Calculations on ordered Sn$_{0.5}$Si$_{2.5}$As$_4$ (Pm) with HSE yield a computed band gap of 0.00 eV. Calculations on Rb4TlBr5 (I4) with HSE12s yield a computed band gap of 4.64 eV. Calculations on PbGeTe4 (I422) (+1% biaxial strain in the (001) plane) with HSE yield a computed band gap of 0.00 eV. With HSE, we obtain for Be2Zn3S2Te3 (R3m) a computed band gap of 1.59 eV.